(32-51) twin boundary in ruthenium with the hexagonal close-packed structure | DFT-PBEsol (remark: not checked against measurements) | work of separation into two free surfaces: 5.57 J/m^2
monoclinic hafnium dioxide, point defect Y_Hf, charge 0, spin 1/2, about C1 symmetry, nucleus: O with 2 Hf at 2.14 to 2.16 Å and 1 Y at 2.37 Å, with the most spin | DFT-HSE06 (remark: a lower, rearranged state exists) | Fermi contact hyperfine coupling a_iso of ¹⁷O: -43.9 MHz | anisotropic ¹⁷O hyperfine coupling constant b (A∥ = a + 2b): -119 MHz | ¹⁷O nuclear quadrupole coupling e²Qq/h: -14.3 MHz | EFG asymmetry parameter η: 0.29 | local spin population from Voronoi analysis: 0.798 electrons | s-orbital spin population in the atom's PAW sphere: 0.011 electrons
clean tungsten (110) surface, reaction [C2H5O]* + MoCl5 → Cl* + [C2H5O]MoCl4 at a full inhibitor layer of ethanol (bound by EtOH → C2H5O* + ½ H2; 6.7 per nm²), 1.48 nm² cell | optB88-vdW//r2SCAN+rVV10 (remark: not checked against measurements; a lower path may exist; from a constrained structure, not a true saddle) | transition-state level, with the zero of energy at the separated reactants: -0.15 eV
cleavage of the Si–H bond in the silicon cluster model SiH(SiH3)2–H by H3PO4 in aqueous solution, 3 further explicit waters, etchant at 1 mol/L, direct path with no adduct | r2SCAN-D4/SMD//B3LYP-D4 (remark: this method missed its lab check) | largest free energy barrier at 25 °C measured from the reactants or any preceding minimum: 99.7 kJ/mol | log10 of the reaction rate per bond in 1/s from the Eyring equation at 25 °C with 1 M etchant: -4.7
(312) TB in C11b WSi2 | DFT-PBEsol (remark: not checked against measurements) | σ_GB (grain boundary energy): 2.131 J/m^2
the reaction MoOBr* → MoO* + Br* on Si-terminated tetragonal MoSi2(112) | rev-vdW-DF2 | molybdenum-bromine distance in the activated complex (bond being broken): 3.22 angstrom | ν_imag of the transition state (magnitude, slab frozen): 75 cm⁻¹ | total net Bader charge of the adsorbed species in the TS geometry: -1.20 e | zero-point energy contribution to the forward activation barrier: -0.02 eV
[CuF2]⁻ dissolved in water, linear, singlet | B3LYP-D4/C-PCM with no outer waters | E_ZPE: 7.8 kJ/mol | harmonic frequency of the symmetric copper–ligand stretching mode: 438 cm⁻¹ | CN(Cu): 2
amorphous InGaZnO4 (cooled at 270 K/ps), O atom (bonded to 1 In, 2 Ga and 2 Zn; 3.69 Å from the defect) at an O vacancy (charge +2; the missing O was bonded to 1 In and 2 Zn; nearest metals Zn at 1.9 Å, Zn at 2.3 Å, In at 2.4 Å, Zn at 3.3 Å and In at 3.3 Å) | LAK on r2SCAN geometries (remark: such values missed their lab check; a learned potential made the glass) | ¹⁷O QCC (C_Q): 2.85 MHz